At the hybrid DFT (HSE06) level, the Pt_Si–F_i center in diamond cubic silicon (Fd-3m, cubic) (charge 0, spin 1/2, about Cs symmetry, nucleus: Si with 4 Si at 2.34 to 2.37 Å, 4.02 Å from the atom with the most spin, mean of 2 alike) (remark: sensitive to the k-mesh; the isotropic part lacks core polarization) shows a ²⁹Si HFC Axx (principal value of smallest magnitude) of -12.5 MHz, a ²⁹Si A-tensor principal component of second-largest magnitude of -12.6 MHz and a largest-magnitude principal component of A(²⁹Si) of -21.9 MHz. According to hybrid DFT (HSE06), the point defect Si_i in 4H-silicon carbide (4H polytype, charge -1, spin 1/2, about C1 symmetry, nucleus: Si with 4 C at 1.83 to 1.90 Å, 2.76 Å from the atom with the most spin) (remark: this charge is never the stable one; the isotropic part lacks core polarization) has a ²⁹Si HFC Axx (principal value of smallest magnitude) of -19.5 MHz, a ²⁹Si A-tensor principal component of second-largest magnitude of -19.6 MHz and a largest-magnitude principal component of A(²⁹Si) of -24.0 MHz. According to hybrid DFT (HSE06), the point defect Mn_Si in β-silicon nitride (charge +1, spin 1, about Cs symmetry, nucleus: Si with 4 N at 1.72 to 1.77 Å, 3.11 Å from the atom with the most spin, mean of 2 alike) (remark: the isotropic part lacks core polarization) has a ²⁹Si HFC Axx (principal value of smallest magnitude) of -5.14 MHz, a ²⁹Si A-tensor principal component of second-largest magnitude of -5.23 MHz and a largest-magnitude principal component of A(²⁹Si) of -8.20 MHz. According to hybrid DFT (HSE06), Al on Si's site next to interstitial Cu in alpha-quartz SiO2 (P3221) (charge -1, spin 1/2, about C2 symmetry, nucleus: Si with 4 O at 1.65 to 1.72 Å and 1 Cu at 2.30 Å, 2.3 Å from the atom with the most spin) (remark: this charge is never the stable one; the isotropic part lacks core polarization) has a ²⁹Si HFC Axx (principal value of smallest magnitude) of -310 MHz, a ²⁹Si A-tensor principal component of second-largest magnitude of -316 MHz and a largest-magnitude principal component of A(²⁹Si) of -380 MHz.